Calculations on a hexagonal Mg(10-11)/high-temperature BaGeO3(001) stack with r2SCAN+rVV10 with HSE06 band edges (remark: this method failed a lab check: a barrier's change between two metals on one substrate) yield an electron barrier of 0.841 eV and a hole barrier of 4.66 eV.

Calculations on the Sb(0001)/Li2O(111) interface with r2SCAN+rVV10 with HSE06 band edges yield an electron barrier of 5.38 eV.

With r2SCAN+rVV10 with HSE06 band edges, we obtain for Fm-3m Ag(111) on Fm-3m K2Pt(110), fit 2 (remark: this method failed a lab check: a barrier's change between two metals on one substrate) an electron barrier of 0.561 eV and a hole barrier of 1.26 eV.

Calculations on a NiTe2 contact to single-layer WSi2N4 with r2SCAN+rVV10 with HSE06 band edges (remark: this method failed a lab check: a barrier's change between two contacts, against spectra) yield an electron barrier of 1.58 eV and a hole barrier of 1.11 eV.

Calculations on Pm-3n Nb3Pt(111) on P42/nmc HfO2(101), fit 2 with r2SCAN+rVV10 with HSE06 band edges (remark: this method failed a lab check: a barrier's change between two metals on one substrate) yield an electron barrier of 2.43 eV and a hole barrier of 3.88 eV.

Calculations on a B2 SmRh(100)/orthorhombic InS(010) stack, coincidence cell 2 with r2SCAN+rVV10 with HSE06 band edges (remark: this method failed a lab check: a barrier's change between two metals on one substrate; 4f levels left out) yield an electron barrier of 0.867 eV and a hole barrier of 1.02 eV.

Calculations on an IrTe2 contact to single-layer MoSi2N4 with r2SCAN+rVV10 with HSE06 band edges (remark: this method failed a lab check: a barrier's change between two contacts, against spectra) yield an electron barrier of 1.36 eV and a hole barrier of 1.02 eV.

With r2SCAN+rVV10 with HSE06 band edges, we obtain for a rhombohedral Bi(01-12)/monoclinic AlGa3N4(010) [wurtzite (11-20)] stack (remark: this method failed a lab check: a barrier's change between two metals on one substrate) an electron barrier of 1.64 eV and a hole barrier of 2.10 eV.

With r2SCAN+rVV10 with HSE06 band edges, we obtain for a cubic FeNi3(111)/trigonal GaPO4(0001) stack (remark: this method failed a lab check: a barrier's change between two metals on one substrate) an electron barrier of 2.29 eV and a hole barrier of 4.43 eV.

With r2SCAN+rVV10 with HSE06 band edges, we obtain for a tetragonal TiGa3(112)/cubic PrN(100) stack (remark: this method failed a lab check: a barrier's change between two metals on one substrate; 4f levels left out) an electron barrier of -0.510 eV and a hole barrier of 0.928 eV.

With r2SCAN+rVV10 with HSE06 band edges, we obtain for Pm-3m ScPt3(110) on Fm-3m Na2O(110) (remark: this method failed a lab check: a barrier's change between two metals on one substrate) an electron barrier of 0.450 eV and a hole barrier of 3.14 eV.

With r2SCAN+rVV10 with HSE06 band edges, we obtain for a B1 HoAs(100)/tetragonal MgF2(100) stack (remark: this method failed a lab check: a barrier's change between two metals on one substrate; 4f levels left out) an electron barrier of 2.72 eV and a hole barrier of 6.91 eV.